crystal & functional & theoretical band gap [eV] \\
\hline
filled skutterudite ThFe4P12 & HSE06 & 1.1 \\